First-principles data

crystal & symmetry & case & functional & calculated VBM–CBM gap [eV] & experiment \\
\hline
Au3Pd & I4/mmm & on the lattice of Au3Cu & PBEsol+DMFT & 0.00 & - \\
ScTiTaO6 & P-31c & - & MN15 & 6.55 & - \\
Cu$_{4}$ZnHgSn$_{2}$Se$_{6}$Te$_{2}$ & Cm, monoclinic & uniaxial [010] strain of +1.5% & GGA-PBEsol & 0.00 & - \\
Ga$_{4}$Al$_{3}$NAs$_{6}$ & R3m, rhombohedral & - & HSE06 & 0.00 & - \\
tungsten disulphide & R-3m, rhombohedral & - & HSE06+D3(BJ) & 0.00 & WS2 (2H, P63/mmc): band gap = 1.35 eV (single crystal, 300 K, indirect, optical absorption) \\
Ge$_{2}$SeTe & - & nanosheet, in-plane ε$_{xx}$ = ε$_{yy}$ = +1.5% & GW (G₀W₀@r2SCAN) & 1.21 & - \\
Bi$_{2}$Si$_{3}$O$_{9}$ & P6$_{3}$/m, hexagonal & -1.5% equibiaxial strain in (10-10) & B3PW91 & 5.33 & - \\
Co2Se3 & P21/m & - & HSE06 & 0.00 & - \\